DFT results

We ran PBE+D3(BJ) on ordered AlTe$_{0.5}$Se$_{0.5}$ (space group P$\bar{6}$m2) and found that its density is 3.933 g/cm³, its mean distance to the nearest neighbour is 2.547 Å, its lattice constant a is 3.901 Å, its lattice constant c is 16.69 Å and its mean distance from Al to its 4 nearest neighbours is 2.564 Å.

When ordered LaMg$_{0.5}$Zn$_{0.5}$ (space group P4/mmm) is calculated with DFT (PBE), the density is 5.304 g/cm³, the mean distance to the nearest neighbour is 3.343 Å, the mean distance from Zn to its 8 nearest neighbours is 3.343 Å and the mean distance from Mg to its 8 nearest neighbours is 3.343 Å.